{"compound": "transition state in the aqueous oxidation of the Ge-H bond of GeH2(SiH3)-H (a cluster model of SiGe) by H2SO5", "system": "3 further explicit waters, etchant at 1 mol/L, its parts already together, one-step oxidation; at this point: Ge-O forms, H-O forms, Ge-H breaks, O-O breaks and H transfer", "method": "ωB97M-V/SMD//B3LYP-D4", "remark": "probably too high, as this functional overestimates saddles with a long O-O bond", "bond order (Wiberg) of the Ge–H linkage to the departing fragment": 0.68, "net atomic charge of the germanium centre from intrinsic atomic orbitals [e]": 0.28, "IAO charge on the leaving H [e]": 0.01, "Wiberg bond index of the forming Ge–O bond": 0.11}
{"compound": "transition state in the aqueous oxidation of the Ge-H bond of GeH2(GeH3)-H (a cluster model of germanium) by H2O2 with HF", "system": "3 further explicit waters, etchant at 1 mol/L, its parts already together, one-step oxidation; at this point: Ge-O forms, H-O forms, Ge-H breaks, O-O breaks and H transfer", "method": "ωB97M-V/SMD//B3LYP-D4", "remark": "probably too high, as this functional overestimates saddles with a long O-O bond", "bond order (Wiberg) of the Ge–H linkage to the departing fragment": 0.65, "net atomic charge of the germanium centre from intrinsic atomic orbitals [e]": 0.34, "IAO charge on the leaving H [e]": 0.01, "Wiberg bond index of the forming Ge–O bond": 0.12}
{"compound": "transition state in the aqueous cleavage of the Ge-H bond of GeH(SiH3)2-H (a cluster model of SiGe) by water (helped by H3PO4)", "system": "3 further explicit waters, etchant at 1 mol/L, direct path with no adduct; at this point: Ge-O forms, Ge-H breaks and H transfer", "method": "ωB97M-V/SMD//B3LYP-D4", "bond order (Wiberg) of the Ge–H linkage to the departing fragment": 0.35, "net atomic charge of the germanium centre from intrinsic atomic orbitals [e]": 0.29, "IAO charge on the leaving H [e]": -0.14, "Wiberg bond index of the forming Ge–O bond": 0.25}